DFT results

1. AmGeF7 in #4: DFT-r2SCAN nearest neighbours (Ge–F) 1.79 Å, nearest neighbours (Am–F) 2.26 Å
2. Bi4Co6O19 in R3: r2SCAN+U nearest neighbours (Co–O) 1.80 Å, nearest neighbours (Bi–O) 2.37 Å
3. CrMn2SbN in #123: DFT-r2SCAN nearest neighbours (Mn–N) 2.08 Å, nearest neighbours (Cr–N) 2.10 Å, nearest neighbours (Cr–Sb) 2.94 Å
4. VO2 in #15: r2SCAN+U nearest neighbours (V–O) 1.74 Å
5. FeRh2 in #164: DFT-r2SCAN nearest neighbours (Fe–Rh) 2.57 Å
6. Ti2Rh3Cu in #164: DFT-r2SCAN nearest neighbours (Ti–Rh) 2.47 Å, nearest neighbours (Rh–Cu) 2.61 Å
7. Sc2Co7 in C2/m: DFT-r2SCAN nearest neighbours (Co–Co) 2.34 Å, nearest neighbours (Sc–Co) 2.76 Å
8. HfSnS3 in #11: r2SCAN+rVV10 nearest neighbours (Hf–S) 2.49 Å, nearest neighbours (Sn–S) 2.60 Å